1. N/Ti-terminated TiN(100) with adsorbed Ti(NH3)Cl: rev-vdW-DF2 shortest Ti–N bond length between adsorbate and surface 1.90 angstrom, nearest-neighbour distance from adsorbate Ti to surface Ti 2.74 angstrom, shortest Cl–Ti bond length between adsorbate and surface 2.68 angstrom, Ti–Cl bond distance in the adsorbate 2.33 angstrom, Ti–N bond distance in the adsorbate 2.21 angstrom, N–H bond distance in the adsorbate 1.03 angstrom